Within r2SCAN molecular dynamics, the recoil ejection of OH from the surface of monoclinic HfO₂(1̄11), bare before 0.8 nm⁻² of HBr was added (single trajectory, recoil energy 7.527 eV, whole OH group kicked along the outward surface normal, 2 O–Hf bonds to the surface, group's O atom 1.11 Å below the topmost atom, 1.31 nm² cell, 0 K) is found to have a peak restoring force on the OH group of 3.66 eV/Å, an increase in OH height at maximum force F_max of 0.71 Å, an OH desorption angle, measured from the normal as it comes clear of 30 °, a parallel kinetic energy E∥ of OH on clearing the surface of 0.23 eV, a ro-vibrational KE of OH upon detachment from the surface of 0.07 eV and a lattice kinetic energy as the departing OH clears the slab of 0.22 eV.